Calculated properties

When the Sn–Hf complex (Sn_Si–Hf_Si) in α-quartz silica (space group P3₂21) (charge +1, spin 1/2, about C1 symmetry, nucleus: Si with 4 O at 1.59 to 1.63 Å, 3.71 Å from the atom with the most spin, mean of 2 alike) is calculated with DD-PBE0 on HSE06 geometries (remark: the isotropic part lacks core polarization), the isotropic hyperfine interaction with the ²⁹Si nucleus is 1.14 MHz and the A_dip(²⁹Si) (A∥ = A_iso + 2A_dip) is -0.36 MHz.
When the Ti–S complex (Ti_Si–S_C) in 4H-silicon carbide (space group P6₃mc) (4H polytype, charge 0, spin 1, on the quasi-cubic site of C and the quasi-cubic site of Si, about C3v symmetry, nucleus: Si with 4 C at 1.83 to 1.94 Å, 2.71 Å from the atom with the most spin, mean of 3 alike) is calculated with DD-PBE0 on HSE06 geometries (remark: the isotropic part lacks core polarization), the isotropic hyperfine interaction with the ²⁹Si nucleus is -11.6 MHz and the A_dip(²⁹Si) (A∥ = A_iso + 2A_dip) is -0.40 MHz.
We ran DD-PBE0 on HSE06 geometries on the Fe–Au complex (Feᵢ–Au_Si) in silicon (charge +1, spin 1, about Cs symmetry, nucleus: Si with 4 Si at 2.35 to 2.41 Å and 1 Fe at 2.66 Å, 2.66 Å from the atom with the most spin) (remark: may be spin-contaminated; the isotropic part lacks core polarization) and found that its isotropic hyperfine interaction with the ²⁹Si nucleus is -5.70 MHz and its A_dip(²⁹Si) (A∥ = A_iso + 2A_dip) is -1.83 MHz.
When Cd on Si's site in zinc-blende SiGe (space group F-43m) (an ordered alloy, charge 0, spin 1, about C3v symmetry, nucleus: Si with 4 Ge at 2.36 to 2.41 Å, 2.36 Å from the atom with the most spin, mean of 3 alike) is calculated with HSE06 (remark: the ground state is unsure; probably depends on the cell's size; the isotropic part lacks core polarization), the isotropic hyperfine interaction with the ²⁹Si nucleus is 3.96 MHz and the A_dip(²⁹Si) (A∥ = A_iso + 2A_dip) is -0.70 MHz.
When the vacancy–Ti complex (V_O–Ti_Hf) in hafnon (hafnium silicate) (charge -1, spin 1/2, about Cs symmetry, nucleus: Si with 3 O at 1.68 to 1.69 Å, 3.37 Å from the atom with the most spin) is calculated with r²SCAN on HSE06 geometries (remark: the isotropic part lacks core polarization), the isotropic hyperfine interaction with the ²⁹Si nucleus is 44.1 MHz and the A_dip(²⁹Si) (A∥ = A_iso + 2A_dip) is 1.51 MHz.